Computed values

With vdW-DF-cx, we obtain for Hg3Ga2Te5Cl2 (Amm2) a net magnetic moment μ of 0.00 μ_B/atom. With DFT-r2SCAN, we obtain for marcasite-type FeSe2 (Pnnm) (temperature: 600, doping: 21) an electron transport effective mass at 600 K and a carrier density of 10²¹ cm⁻³ of 1.65 m₀, a N_v*K* at 600 K for an electron density of 10²¹ cm⁻³ of 5.6, a thermoelectric power factor (PF) anisotropy ratio, best/worst axis, with electron doping optimized for the best axis (T = 600 K) of 1.4, a Fermi surface complexity factor at a hole concentration of 10²¹ cm⁻³ and 600 K of 2.3 and a ratio of the maximum p-type power factor along the best axis to the worst-axis power factor at the same carrier concentration and 600 K of 1.2.